Computed values

cyclo[CH(SiCl)CHCHCHCH](a) → Cp(a) + SiCl(a) step on a Ti5Si3(0001) slab with mixed Si–Ti termination / optB88-vdW//rev-vdW-DF2 (remark: the same calculation in rev-vdW-DF2 missed its lab check; the program warned about an electronic state; only an estimate, as no saddle converged; the top lies below the separated reactants or products) / barrier height from the adsorbed reactant to the transition state -0.05 eV
gas-phase dissociative electron attachment e⁻ + VCpF → VF⁻ + Cp / PBE0-D3(BJ)//ωB97X-D3(BJ) (remark: not checked against measurements) / thermochemical reaction threshold ΔE(0 K) 3.75 eV
parallel-stacked bilayer CdBr2 (AbC AbC), site order: bottom to top, uppercase = anion / optB86b-vdW (remark: not checked against measurements; sensitive to the choice of valence shells) / interlayer distance between facing atomic planes 3.143 Å
TaCl5 adsorbed on Si-terminated TaSi2(10-12) precovered with 7.9 Cl per nm², 1.53 nm² cell / optB88-vdW//rev-vdW-DF2 (remark: the same calculation in rev-vdW-DF2 missed its lab check on clean surfaces; the surface itself rearranges; the layer rearranges into a lower form than its reference; may include a further rebuilding of the surface; the clean surface was searched harder than the layer; it binds differently on the clean surface) / change in E_ads with respect to the pristine surface (positive = less strongly bound) 1.07 eV
O-site vacancy in the amorphous phase of InGaZnO4, 168-atom supercell, sample 8 / HSE06 + transition-state theory with r2SCAN prefactors (remark: a learned potential made the glass; not checked against measurements; corrected for the glass's own relaxation; a lower path may be missing) / log10 defect diffusivity (cm²/s), 200 °C, EF at conduction band minimum, trapping at q = 0 -16.6 / log10 defect diffusivity (cm²/s), 300 °C, EF at conduction band minimum, trapping at q = 0 -14.0 / log10 defect diffusivity (cm²/s), 400 °C, EF at conduction band minimum, trapping at q = 0 -12.2
Al(111) (clean surface), ordered monolayer of the phosphonic acid C12H27O3P (R-PO(OH)2 → RPO3H* + ½ H2, R = dodecyl) / optB88-vdW on rev-vdW-DF2 geometries (remark: not checked against measurements; a thicker slab binds a little more weakly; a small difference, which magnifies errors) / ΔE per added molecule (3.63 → 4.15 molecules/nm², ΔE < 0 favorable) -3.7 eV / ΔE per added molecule (4.15 → 4.84 molecules/nm², ΔE < 0 favorable) -3.7 eV
amorphous Ga-Zn oxide (Ga:Zn = 1:2), Zn atom (bonded to 4 O at 1.89 to 2.05 Å), defect-free, quenched sample 5 / r2SCAN with semicore states (remark: such values missed their lab check; a learned potential made the glass) / ⁶⁷Zn quadrupole coupling constant (C_Q) -22.2 MHz
transition state of neutral hydrolysis of the Ta-O bond in TaO(OH)2-OTaO(OH)2 (Ta2O5 cluster) in aqueous solution, 6 further explicit waters, in pure water, hydrolysis; at this point: Ta-O breaks / B3LYP-D4/C-PCM / Ta(central)–O(leaving) bond length 2.935 Å / absolute value of the imaginary frequency 71 cm⁻¹
GaSb in F-43m, No. 216, recoil event initiated on the antimony sublattice, one simulation of a primary knock-on atom with 4 bonds to gallium, 0 K cell of 144 atoms, launched with 13.1 eV roughly 3° off [100] and 52° from head-on toward a bonded neighbor, launch line passing 2.0 Å from the gallium atom 4.7 Å ahead / r2SCAN molecular dynamics / distance of the primary knock-on atom (PKA) from its initial position at 76.92 fs 2.68 Å / distance of the primary knock-on atom (PKA) from its initial position at 119.6 fs 3.54 Å / distance of the primary knock-on atom (PKA) from its initial position at 172.1 fs 3.93 Å / distance of the primary knock-on atom (PKA) from its initial position at 254.6 fs 4.12 Å / distance of the primary knock-on atom (PKA) from its initial position at 382.1 fs 3.92 Å / distance of the primary knock-on atom (PKA) from its initial position at 574.06 fs 1.78 Å
diamond(100)-(2×1), with one H on each dimer atom, after replacing 1.0 H per nm² by Cl, lateral cell area of 1.01 nm² / r2SCAN+rVV10 / number of broken back bonds per cell 0
amorphous In-Ga-Zn-O (In:Ga:Zn = 2:1:1), Zn atom (neighbours O at 1.96, 2.02, 2.03 and 2.29 Å; H at 1.84 Å; nearest metal Ga at 2.88 Å; 1.77 Å from the defect) at an O vacancy holding one H (charge +1; as H on metal; the missing O was bonded to 1 In, 2 Ga and 1 Zn; nearest metals Ga at 1.8 Å, Zn at 1.8 Å, In at 2.2 Å, Ga at 2.9 Å and In at 3.7 Å) / r²SCAN (remark: not checked against measurements; a learned potential made the glass; without the cell's charged background, about 0.2 eV higher per unit of positive charge; with the core hole its sign may differ) / initial-state zinc 1s core-electron binding energy minus its mean value in the film without defects 0.61 eV / initial-state contribution to the Zn 1s binding energy shift, referenced to the same atom with no defect present 0.28 eV
Ru(CH2CHCHCH2)(PhEt) adsorbed on Ru(0001), PhEt: ethylbenzene / RPBE//rev-vdW-DF2 (remark: the same calculation in rev-vdW-DF2 missed its lab check; a bond is so stretched that an adsorbate may be little more than its pieces) / chemisorption or physisorption energy (negative if bound) -0.74 eV
bare Ge(100), with buckled dimers (p(2×2)), surface Ge atom (bonded to 3 Ge, and to N of the adsorbate; 0.6 Å below the adsorbate-free surface's top heavy atom) beside intact adsorbed HNMe2, coverage 0.78 per nm² / r2SCAN+rVV10 / Ge-Ge bond length (min) 2.47 Å / longest Ge-Ge bond distance 2.57 Å / substrate–adsorbate bond distance d(Ge–N) 2.09 Å
Si substituting for Ta in amorphous Ni50Ta50, averaged over sites / r²SCAN (remark: this method missed its lab check; a learned potential made the glass; some hops differ from the host atom's; only 2 sites gave a value; sites were chosen for an easy hop of the host's atom) / relative activation energy for vacancy hopping vs Ta (barrier difference less binding) 0.57 eV
Me-amd* + BH2* formation from BH2N(C(CH3)(NCH3))(CH3)* on a (0001)-oriented Co surface, Me-amd: N,N'-dimethylacetamidinate / harmonic transition-state theory on rev-vdW-DF2 (remark: this method missed its lab check on barriers) / 300 °C reverse rate constant per site at unit coverages, log10(k/s⁻¹) 10.8 / log10 of the reactive sticking coefficient at 300 °C 0.0
otherwise unpassivated Si(001)-2×1 with one Ge surface layer, gain peak (mostly the Ge-H stretch of GeH bonded to Ge and two Si) in the infrared difference spectrum (after less before, reacting groups only, field normal to the surface, 20 cm-1 line width) of the step SiH2* → SiH* + H* (bridging neighbouring atoms of two dimers in one row (Ge and Ge)), lateral cell size 2.4 nm² / r2SCAN+rVV10 (remark: the product may have lower forms) / harmonic vibrational frequency 2061 cm⁻¹
non-crystalline TiSi2O6, one Kr atom, at one cell's bottleneck, in a ring of 2 Ti, 4 Si and 6 O atoms, centred 2.2 Å from the nearest atom of the undisturbed glass, closest contact Kr to O 2.73 Å, at the transition state / r2SCAN+rVV10 (remark: a learned potential made the glass; bonds of the glass change) / Bader effective charge of krypton 0.03 e / largest atomic displacement u_max (glass atoms only) 0.80 Å / strain energy stored in the glass 0.74 eV
GaF3(01-12) at its sixfold site, reaction Ga(acac)3* → Ga vacancy + Ga(acac)3(g) at a top Ga atom (originally bonded to 6 F), 2.01 nm² cell / rev-vdW-DF2//r2SCAN+rVV10 (remark: not checked against measurements; a state may be metastable) / desorption energy (E_des) of the etch product 2.88 eV
SiH2CH3 on Ni/Si-terminated NiSi(111) with 0.6 iPr-dad nm⁻² preadsorbed, 1.54 nm² cell, iPr-dad: 1,4-diisopropyl-1,4-diazabutadiene / rev-vdW-DF2 (remark: this method missed its lab check on clean surfaces) / ΔEf (vs. CH4(g), SiH4(g), H2(g)) -0.75 eV
amorphous In-Ga-Zn oxide (In:Ga:Zn = 3:1:1), In atom (bonded to 4 O; to 5 O without the defect; 2.24 Å from the defect) at an O vacancy (charge 0; the missing O was bonded to 2 In and 1 Ga; nearest metals In at 1.6 Å, Ga at 1.7 Å, In at 2.2 Å, In at 3.1 Å and Zn at 3.5 Å) / LAK on r2SCAN geometries (remark: such values missed their lab check, which had only other elements; a learned potential made the glass) / ¹¹⁵In NMR quadrupolar coupling parameter C_Q 277 MHz
α-cristobalite SiO2(101) with 4.9 single silanols per nm², reaction Sn-O-H* + LaCp3 → Sn-O-La(C5H5)2* + CpH (next cycle's ligand exchange; following O-H* + SnCl4 → O-SnCl3* + HCl and then O-SnCl3* + H2O → O-SnCl2(OH)* + HCl and then O-SnCl2(OH)* + H2O → O-SnCl(OH)2* + HCl and then O-SnCl(OH)2* + H2O → O-Sn(OH)3* + HCl; the grafted Sn is bonded to one O and one OH of the surface), 1.63 nm² cell / RPBE//r2SCAN+rVV10 (remark: r2SCAN+rVV10 missed its lab check on barriers; the path ends above the lowest product, and the step's own rise may be far lower; the starting surface has a lower form) / effective activation barrier E_eff (maximum height of any state above any preceding state, desorption included) 0.82 eV
zinc-blende ZnSe in F-43m, Mn on Zn's site / DD-RSH-CAM (remark: this method missed its lab check) / sole stable charge state 0.00 e
oxygen vacancy with an added chlorine atom near the interface of monoclinic HfO2(001) deposited on amorphous SiO2, at a depth of 0.7 Å in monoclinic HfO2 from interface 1 / HSE (remark: one site in one model; the defect moves or rebonds away from this site; not checked against measurements) / passivation reaction energy (negative if exothermic) exchanging atoms with Cl2 molecules (Fermi level at mid-gap of monoclinic HfO2) -0.51 eV / passivation reaction energy (negative if exothermic) from HCl, releasing 1/2 H2 (Fermi level at mid-gap of monoclinic HfO2) 0.47 eV
adsorbate-free Ir (111) facet, Cl atom (in Cl4W; bonded to W) of the adsorbed product of the step WCl5 → WCl4* + Cl*, adsorbed at an areal density of 0.98/nm² / RPBE ΔSCF on r2SCAN+rVV10 geometries (remark: not checked against measurements; the product may have lower forms) / ΔBE(Cl 2p3/2) vs. Cl bonded to H in HCl(g) (adsorbate-free surface work function Φ added) -3.80 eV